h-BN in P63/mmc, Si on B's site, net spin 0 μB at charge +1 and 1 μB at charge 0 | r2SCAN + one-dimensional multiphonon theory with HSE06 coupling (remark: one vibration describes it poorly; from an extrapolated curve; near or past the s-wave limit, so it only shows fast capture; such values missed their lab check badly, and real capture can be far faster) | direct multiphonon capture cross-section at 300 K (electron capture at charge +1): 2.9e-13 cm²
IGZO in P2/m, ($\mathrm{Li_{Zn}}$ + $\mathrm{Sn_{In}}$) complex, ordered cation arrangement, at the In site with 6 O nearest neighbours, mean distance 2.19 Å, net magnetization 2 μB in charge state +2 and 1 μB in charge state +1 | HSE06 + one-dimensional multiphonon theory (remark: the pair isn't bound at some charges; one charge would lose its carrier to a band; from an extrapolated curve; such values missed their lab check badly, and real capture can be far faster) | direct multiphonon capture cross-section at 300 K (hole capture at charge +1): 1.5e-22 cm² | direct multiphonon capture cross-section at 450 K (hole capture at charge +1): 7.5e-21 cm² | direct multiphonon capture coefficient at 300 K (hole capture at charge +1): 1.2e-15 cm³/s | activation energy of the capture cross-section near 300 K (hole capture at charge +1): 0.29 eV